Calculated properties

| Compound | System | Theory | Remark | ⁷¹Ga quadrupolar coupling constant C_Q [MHz] | Quadrupolar asymmetry parameter η_Q |
|---|---|---|---|---|---|
| amorphous InGaZnO4 of low density (5.24 g/cm³) | Ga atom (bonded to 4 O at 1.81 to 1.89 Å) (the 2nd highest in coupling of 3 such), defect-free, quenched sample 1 | r2SCAN meta-GGA | such values missed their lab check; a learned potential made the glass | 14.0 | 0.82 |